Computed values

AgNiAuO$_4$ (space group Imma, No. 74), 197Au nuclear gamma resonance (NGR) spectrum by r²SCAN -> gold quadrupole splitting Δ -1.14 mm/s, V$_{zz}$(Au) -9.52 ×10²¹ V/m², asymmetry parameter of the electric field gradient at Au 0.91
YAuTe$_2$ (space group Cc, No. 9), 197Au nuclear gamma resonance (NGR) spectrum by r2SCAN+rVV10 -> gold quadrupole splitting Δ 4.31 mm/s, V$_{zz}$(Au) 39.9 ×10²¹ V/m², asymmetry parameter of the electric field gradient at Au 0.34
Y3AuO (space group Cmcm), 197Au Mössbauer spectrum by r²SCAN -> gold quadrupole splitting Δ 3.53 mm/s, V$_{zz}$(Au) 32.5 ×10²¹ V/m², asymmetry parameter of the electric field gradient at Au 0.39
YIrIn$_5$ (space group P4/mmm, No. 123), 193Ir nuclear gamma resonance (NGR) spectrum by r²SCAN -> iridium quadrupole splitting Δ 0.68 mm/s, V$_{zz}$(Ir) 4.42 ×10²¹ V/m², asymmetry parameter of the electric field gradient at Ir 0.00
AuIrS2 (space group R-3m), 193Ir Mössbauer spectrum by r²SCAN -> iridium quadrupole splitting Δ 2.24 mm/s, V$_{zz}$(Ir) 14.6 ×10²¹ V/m², asymmetry parameter of the electric field gradient at Ir 0.00
Ni$_4$IrGa$_5$ (space group P4/mmm, No. 123), 193Ir nuclear gamma resonance (NGR) spectrum by r²SCAN -> iridium quadrupole splitting Δ 1.32 mm/s, V$_{zz}$(Ir) 8.55 ×10²¹ V/m², asymmetry parameter of the electric field gradient at Ir 0.00
AuBi (space group Cmcm), 197Au Mössbauer spectrum by r²SCAN -> gold quadrupole splitting Δ 0.64 mm/s, V$_{zz}$(Au) 5.95 ×10²¹ V/m², asymmetry parameter of the electric field gradient at Au 0.33
Ba8RhAu2Sb (space group P2/m), 197Au Mössbauer spectrum by r²SCAN -> gold quadrupole splitting Δ 0.85 mm/s, V$_{zz}$(Au) 7.11 ×10²¹ V/m², asymmetry parameter of the electric field gradient at Au 0.88
Hf$_2$Pd$_3$Au$_3$ (space group R32, No. 155), 197Au nuclear gamma resonance (NGR) spectrum by r²SCAN -> gold quadrupole splitting Δ -2.44 mm/s, V$_{zz}$(Au) -23.0 ×10²¹ V/m², asymmetry parameter of the electric field gradient at Au 0.02
Pd4Pt4Au (space group I4/mmm), 197Au Mössbauer spectrum by r²SCAN -> gold quadrupole splitting Δ -0.14 mm/s, V$_{zz}$(Au) -1.32 ×10²¹ V/m², asymmetry parameter of the electric field gradient at Au 0.00
IrCu$_2$Al$_4$ (space group Cmmm, No. 65), 193Ir nuclear gamma resonance (NGR) spectrum by r²SCAN -> iridium quadrupole splitting Δ 1.24 mm/s, V$_{zz}$(Ir) 7.88 ×10²¹ V/m², asymmetry parameter of the electric field gradient at Ir 0.37
TiAuZn (space group P$\bar{6}$m2, No. 187), 197Au nuclear gamma resonance (NGR) spectrum by r²SCAN -> gold quadrupole splitting Δ 2.20 mm/s, V$_{zz}$(Au) 20.7 ×10²¹ V/m², asymmetry parameter of the electric field gradient at Au 0.01
Na$_2$PaIrO$_6$ (space group C2/m, No. 12), 193Ir nuclear gamma resonance (NGR) spectrum by r²SCAN -> iridium quadrupole splitting Δ -2.29 mm/s, V$_{zz}$(Ir) -13.0 ×10²¹ V/m², asymmetry parameter of the electric field gradient at Ir 0.96
Ti$_5$Ru$_4$Au (space group P4/mmm, No. 123), 197Au nuclear gamma resonance (NGR) spectrum by r²SCAN -> gold quadrupole splitting Δ -0.39 mm/s, V$_{zz}$(Au) -3.72 ×10²¹ V/m², asymmetry parameter of the electric field gradient at Au 0.00
La2Ni15Au2 (space group R-3m), 197Au Mössbauer spectrum by r²SCAN -> gold quadrupole splitting Δ 1.67 mm/s, V$_{zz}$(Au) 15.8 ×10²¹ V/m², asymmetry parameter of the electric field gradient at Au 0.00
V3AuN (space group Pm-3m), 197Au Mössbauer spectroscopy by r²SCAN -> gold quadrupole splitting Δ -0.13 mm/s, V$_{zz}$(Au) -1.24 ×10²¹ V/m², asymmetry parameter of the electric field gradient at Au 0.00